Calculated properties

crystal; space group; measured; method; bulk elastic modulus [GPa]
orthorhombic TiIrO4; Cmmm; -; DFT (PBEsol); 261
face-centered cubic ruthenium; -; Ru (P63/mmc): bulk modulus 320.8 GPa (300 K); DFT (PBE); 309
cubic BaSrZrTiO6; F-43m; -; DFT-LDA; 186
orthorhombic PtNiGeSi; Pmc21; -; MACE-MPA-0 (machine-learned potential); 144
cubic zinc telluride (ZnTe); F-43m; bulk modulus 51 GPa (cubic ZnS type, mean cation polyhedral modulus, equals crystal's by symmetry); PET-OMat-S (machine-learned potential); 41
cubic Si4Ge3C; P-43m; -; SevenNet-l3i5 (machine-learned potential); 83
orthorhombic Zn4Te2SSe; Amm2; -; Stillinger-Weber (force field); 82
monoclinic SnGe2Si7C2; Cm; -; PET-OMat-S (machine-learned potential); 90
monoclinic Mn2SiGe; P21; -; PET-OMat-S (machine-learned potential); 109
monoclinic MoWPt4NiSi5; Pm; -; SevenNet-l3i5 (machine-learned potential); 189
MgCo6Si5Ge; P-6m2; -; PET-OMat-S (machine-learned potential); 177
TiSnP2N6; Imm2; -; DFT (PBE); 161
BaSc2B2O7; R32; -; MACE-MPA-0 (machine-learned potential); 74
orthorhombic Y2Re4SiGeC2; Amm2; -; PET-MAD-S 1.6 (machine-learned potential); 188
trigonal Hf6O; P-31c; -; SevenNet-0 (machine-learned potential); 87
trigonal Ge3C; P3m1; -; PET-OMat-S (machine-learned potential); 81
hexagonal TaMoC2; P-6m2; -; DFT-LDA; 352
rhombohedral Mg8TeS3Se4; R-3m; -; DFT (PBEsol); 66
AlIn3P2AsSb; Pmm2; -; PET-MAD-S 1.6+D3(BJ) (machine-learned potential); 61
Cs3BiAs2F18; P-3; -; PET-MAD-S 1.6 (machine-learned potential); 16
GaAl4As4Sb; R3m; -; PET-MAD-S 1.6 (machine-learned potential); 63
bcc niobium; -; bulk modulus 170.3 GPa (bcc, polycrystal, 298 K); DFT (PBE); 171
PbGeSi4N8; Pm; -; GFN1-xTB (tight binding); 147
orthorhombic TaNbN2; Imm2; -; DFT-LDA; 368